First-principles data

crystal  system  method  remark  result
hydroxylated β-Ga2O3(010), with 5.8 terminal OH and 5.8 bridging OH per nm²  reaction O-In(NMe2)2* + H2O → O-In(NMe2)(OH)* + HNMe2 (co-reactant's ligand exchange; following O-H* + In(NMe2)3 → O-In(NMe2)2* + HNMe2; the grafted In is bonded to one O and two OH of the surface), 1.37 nm² cell  HSE06-D3(BJ)//r2SCAN+rVV10  r2SCAN+rVV10 missed its lab check on barriers; a barrierless path may exist; a higher saddle may lie on the way; the saddle covers only a later part of the step  activation barrier (from the start of the path) 0.04 eV; transition-state energy (relative to the separated reactants) -1.01 eV
F-covered α-cristobalite SiO₂(101), 4.9 F per nm²  ligand transfer F* + HfCl4 → Cl* + HfFCl3, which hands Cl to a top Si atom (originally bonded to 3 O and 1 F), 1.63 nm² cell  r2SCAN+rVV10  this method missed its lab check on barriers; a higher saddle may lie on the way  activation barrier (from the adsorbed state) 0.99 eV; transition-state energy (relative to the separated reactants) 0.54 eV; reverse barrier (from the adsorbed products) 0.71 eV; overall barrier (largest rise from any state to a later one, desorption included) 0.99 eV
bare Pt(111)  reaction OH* → O* + H* (ligand's decomposition on a metal; following H2O → OH* + H), 1.07 nm² cell  r2SCAN+rVV10  not checked against measurements; its electronic state is in doubt  activation barrier 1.07 eV; reverse barrier 0.85 eV
otherwise pristine InAs(001)-(2×4)β2  reaction Cl* + H* → HCl(g) (recombinative desorption) at a threefold atom at the trench's edge and the dimer atom that it bears (In-Cl and As-H), 2.96 nm² cell  HSE06-D3(BJ)//r2SCAN+rVV10  r2SCAN+rVV10 missed its lab check on barriers  activation barrier 1.17 eV; reverse barrier (from the adsorbed products) 0.18 eV; overall barrier (largest rise from any state to a later one, desorption included) 1.34 eV
Ge(111), with one H on each top Ge atom  etch step (*Ge)GeH(OH)2 + H2O(g) → *GeH + GeH(OH)3(g) (H2O breaking the last Ge-Ge back bond), 1.25 nm² cell  r2SCAN+rVV10  this method missed its lab check on barriers  activation barrier (from the adsorbed state) 1.63 eV; transition-state energy (relative to the separated reactants) 1.16 eV; reverse barrier (from the adsorbed products) 1.11 eV
Si₃₂C₁₆O₄₈H₃₂ model of organosilicate glass (SiCOH) in which one bridge in four is CH₂  reaction Si-C + HBr → Si-Br + H-C of one molecule with one Si-C bond, at the bond with the lowest transition state found  r2SCAN on r2SCAN+rVV10 geometries  barely checked against measurements; the glass is a bond-switching model; probably about 0.2 eV too low, to judge by coupled cluster on molecules  activation barrier (from the molecule's lowest state beside the bond) 1.39 eV
InF₃(011̄2) surface  ligand transfer F* + AlCl(CH3)2 → Cl* + AlF(CH3)2, which hands Cl to a top In atom (originally bonded to 6 F; already with 2 Cl in place of as many F), 1.17 nm² cell  ωB97M-V//r2SCAN+rVV10  r2SCAN+rVV10 missed its lab check on barriers; no saddle was found; the ligand ends on another atom  activation barrier (from the adsorbed state) 2.06 eV
clean GaAs(111)B(2×2) slab  reaction HCl(g) → Cl* + H* (dissociative adsorption) at two atoms of one trimer (bare As and bare As), 1.66 nm² cell  rev-vdW-DF2//r2SCAN+rVV10  r2SCAN+rVV10 missed its lab check on barriers; a lower path may exist  activation barrier (from the adsorbed state) 1.28 eV; transition-state energy (relative to the separated reactants) 0.97 eV; reverse barrier 0.03 eV
otherwise H-covered 3C-SiC(001)-2×1  reaction C2H4(g) → C2H4* (addition to dangling bonds; one C atom bonds to each site) at the two atoms of one dimer (bare Si and bare Si), 1.52 nm² cell  r2SCAN+rVV10  this method missed its lab check on barriers; a spin crossing wasn't calculated; no saddle was found; the barrier from the intact adsorbed state is unknown  activation barrier (from the start of the path) 0.00 eV
Si(111) surface with each topmost Si atom bonded to one Br atom  etch step (*Si)3SiBr + HF(g) → (*Si)2SiBrF + *SiH (HF breaking the Si-Si back bond), 1.15 nm² cell  rev-vdW-DF2//r2SCAN+rVV10  r2SCAN+rVV10 missed its lab check on barriers; a higher saddle may lie on the way; other bonds change too  activation barrier (from the adsorbed state) 2.49 eV; transition-state energy (relative to the separated reactants) 2.32 eV
hydroxylated wurtzite ZnO(0001), with 5.6 bridging OH per nm²  reaction O-H* + Zn(iPr)2 → O-Zn(iPr)* + C3H8 (first ligand exchange), 1.08 nm² cell  RPBE//r2SCAN+rVV10  r2SCAN+rVV10 missed its lab check on barriers; a barrierless path may exist; a lower path may exist; the polar slab has an unscreened field  activation barrier (from the adsorbed state) 0.48 eV; transition-state energy (relative to the separated reactants) 1.02 eV; reverse barrier (from the adsorbed products) 1.57 eV; overall barrier (largest rise from any state to a later one, desorption included) 1.02 eV
amorphous form of HfOF₂  ligand transfer F* + Si(CH3)4 → CH3* + SiF(CH3)3, which hands CH3 to a top Hf atom (originally bonded to 6 F), 1.39 nm² cell  r2SCAN+rVV10  this method missed its lab check on barriers; a higher saddle may lie on the way; one site of one small amorphous model; the barrier may be largely the molecule's release from another site  activation barrier (from the adsorbed state) 2.04 eV; transition-state energy (relative to the separated reactants) 1.21 eV; reverse barrier (from the adsorbed products) 1.25 eV; overall barrier (largest rise from any state to a later one, desorption included) 2.04 eV
HfF₄(100) surface  ligand transfer F* + Ga(CH3)3 → CH3* + GaF(CH3)2, which hands CH3 to a top Hf atom (originally bonded to 6 F), 1.52 nm² cell  rev-vdW-DF2//r2SCAN+rVV10  r2SCAN+rVV10 missed its lab check on barriers; a lower path may exist  activation barrier (from the adsorbed state) 0.15 eV; transition-state energy (relative to the separated reactants) -0.61 eV; reverse barrier (from the adsorbed products) 0.16 eV
Ge(001)-(2×1), bare except at the reaction site  reaction Cl* + H* → HCl(g) (recombinative desorption) at facing atoms of two dimer rows (Ge-Cl and Sn-H), 2.56 nm² cell  r2SCAN+rVV10  this method missed its lab check on barriers  activation barrier 1.08 eV; reverse barrier (from the adsorbed products) 0.17 eV; overall barrier (largest rise from any state to a later one, desorption included) 1.25 eV
clean GaP(110) surface  etch step *GaBr2 + Br2(g) → *GaBr2-Br + Br (on 1 P), where Br is shared with Ga (Br2 splitting its Br-Br bond; once the site has reacted with 2 Br2), 1.25 nm² cell  HSE06-D3(BJ)//r2SCAN+rVV10  not checked against measurements; a barrierless path may exist; a higher saddle may lie on the way; a lower path may exist; the molecule first splits at other atoms; the saddle covers only a later part of the step  activation barrier (from the start of the path) 0.28 eV; transition-state energy (relative to the separated reactants) -2.86 eV
amorphous Y2O3  reaction Y-O + NH3 → Y-NH2 + H-O of one molecule with one Y-O bond, at one 2.12 Å bond picked for a low transition state, with the attacked Y bonded to 5 O, and the leaving O to 4 Y at angles of 96°, 98° and 160° to the bond  r2SCAN on r2SCAN+rVV10 geometries  barely checked against measurements; a learned potential made the glass; other bonds change too; probably about 0.2 eV too low, to judge by coupled cluster on molecules; the search is unsure in glasses with a metal; next to no barrier is left with zero-point energy; the attacked bond doesn't fully break  activation barrier (from the molecule's lowest state beside the bond) 0.10 eV
vitreous MgSiO₃  reaction Si-O + H2 → Si-H + H-O of one molecule with one Si-O bond, at the bond with the lowest transition state found  r2SCAN on r2SCAN+rVV10 geometries  barely checked against measurements; a learned potential made the glass; probably about 0.2 eV too low, to judge by coupled cluster on molecules; the search is unsure in glasses with a metal  activation barrier (from the molecule's lowest state beside the bond) 1.51 eV
vitreous TiSi₂O₆  reaction Ti-O + NH3 → Ti-NH2 + H-O of one molecule with one Ti-O bond, at one 1.93 Å bond picked as typical, with the attacked Ti bonded to 5 O, and the leaving O to 3 Ti at angles of 92° and 128° to the bond  PBE0-D3(BJ) on r2SCAN+rVV10 geometries  barely checked against measurements; a learned potential made the glass; other bonds change too; probably about 0.2 eV too low, to judge by coupled cluster on molecules; the search is unsure in glasses with a metal; includes the molecule's move from another atom, where it may react more easily  activation barrier (from the molecule's lowest state beside the bond) 2.15 eV
α-Al₂O₃(0001) after chlorination, with 5.1 terminal Cl/nm² and 5.1 bridging OH/nm²  reaction O-H* + AlMe3 → O-AlMe2* + CH4 (first ligand exchange), 1.37 nm² cell  HSE06-D3(BJ)//r2SCAN+rVV10  r2SCAN+rVV10 missed its lab check on barriers  activation barrier (from the adsorbed state) 1.26 eV; transition-state energy (relative to the separated reactants) 0.66 eV; reverse barrier (from the adsorbed products) 2.74 eV; overall barrier (largest rise from any state to a later one, desorption included) 1.26 eV
clean copper (111) surface  reaction Me* → CH2* + H* (ligand's decomposition on a metal; following CH4 → Me* + H), 0.88 nm² cell  RPBE//r2SCAN+rVV10  -  activation barrier 1.46 eV; reverse barrier 0.50 eV
bare RuO2(110)  etch step CH3F(g) → CH3 (on 1 Ru) + F (on 1 Ru) (CH3F breaking its C-F bond), 1.18 nm² cell  rev-vdW-DF2//r2SCAN+rVV10  not checked against measurements; its electronic state is in doubt; r2SCAN+rVV10's magnetism here may be an artefact  activation barrier (from the adsorbed state) 1.40 eV; transition-state energy (relative to the separated reactants) 0.65 eV; reverse barrier 1.39 eV
(2×1)-reconstructed Si₀.₅Ge₀.₅(100) surface with each dimer atom capped by a single hydrogen atom  reaction Si-H* + Ti(NMe2)4 → Si-Ti(NMe2)3* + HNMe2 (ligand exchange on a hydrogen-ended surface), 1.22 nm² cell  r2SCAN+rVV10  not checked against measurements; a lower path may exist; one random arrangement of the alloy; the saddle covers only part of the step  activation barrier (from the adsorbed state) 0.56 eV; transition-state energy (relative to the separated reactants) -0.08 eV; reverse barrier (from the adsorbed products) 0.17 eV; overall barrier (largest rise from any state to a later one, desorption included) 0.56 eV
clean zincblende ZnS(110)  etch step *Zn + *SH + HCl(g) → *Zn-Cl + H2S(g) (HCl turning SH into H2S; once the site has reacted with 1 HCl), 1.22 nm² cell  r2SCAN+rVV10  not checked against measurements; a barrierless path may exist  activation barrier (from the adsorbed state) 0.84 eV; transition-state energy (relative to the separated reactants) 0.17 eV
clean tantalum (110) surface  reaction ZnEt2 → ZnEt* + Et* (dissociative adsorption), 1.23 nm² cell  r2SCAN+rVV10  this method missed its lab check on barriers  activation barrier (from the adsorbed state) 0.01 eV; transition-state energy (relative to the separated reactants) -2.02 eV; reverse barrier 1.12 eV